Computed values

Within LDA on r2SCAN+rVV10 geometries, a free-standing (101) film of 6 cation layers cut from anatase (I41/amd) TiO2 (2×1 cell, bare, doped with 1 Zr for Ti per 39 Å² cell, dopants in the second cation layer) (remark: the same calculation in r2SCAN+rVV10 missed its lab check) is found to have a segregation energy from the film's middle (negative if favorable) of -0.058 eV per Zr.